Q: What does DFT (PBEsol) give for ZrO2 (P42/nmc) (remark: doubtful)?
A: The lowest optical phonon frequency at Γ (imaginary shown as negative) is 117.4 cm^-1.